Computed values

hybrid DFT (HSE06) gives Y$_{2}$Ir$_{3}$GaSi$_{4}$ [P-4m2] a density of states within about 0.4 eV of the Fermi level of 0.375 states/eV per atom.
hybrid DFT (HSE06) gives a (001) slab of SrIrIn$_{2}$Ga$_{2}$ [Pmma] (21.8 Å thick layer) a density of states within about 0.2 eV of the Fermi level of 0.330 states/eV per atom.
DFT (r2SCAN) gives Cl substituting for S (site 1 of 3) in wurtzite-stannite Cu2ZnGeS4 [Pmn21] (1 in 16) a lattice constant a of 7.408 Å, a lattice constant b of 6.570 Å, a lattice constant c of 6.198 Å, a mean distance from the doped site to its 4 nearest neighbours of 2.533 Å and a change in volume per atom of 1.744 %.
optPBE-vdW gives zinc substituting for magnesium ($\mathrm{Zn_{Mg}}$) (site 1 of 2) in SrMg$_{2}$Rh [R3m] (site fraction 1/16) a substitution energy of -0.35 eV.
hybrid DFT (HSE06) predicts that a (100) slab of ScSbTe [I4/mmm] (10.3 Å thick layer) (remark: doubtful: it includes the strain energy of another functional's geometry) has a surface energy of 0.65 J/m².
DFT-PBEsol predicts that a neutral oxygen vacancy ($\mathrm{V_{O}}$) (4-fold site) in LiNi$_{2}$IO$_{6}$ [R3] (40-atom simulation cell, with respect to the elemental phases) has a formation energy of 1.93 eV.
HISS predicts that EuMg$_{2}$Sb$_{2}$ [P-3m1] has a density of states within about 0.4 eV of the Fermi level of 0.001 states/eV per atom and a largest spin moment on one atom of 7.003 μB.
MS1 gives sulfur substituting for phosphorus ($\mathrm{S_{P}}$) in IrPTe [Pca2$_{1}$] (site fraction 1/8) (remark: doubtful: it includes the strain energy of another functional's geometry) a substitution energy of 1.23 eV.